- gamma-Ni31Si12: r2SCAN (remark: has imaginary modes; without LO-TO splitting) top zone-centre optical mode 422 1/cm
- AgCrHfS4 (Imma, #74): r2SCAN (remark: without LO-TO splitting) top zone-centre optical mode 381 1/cm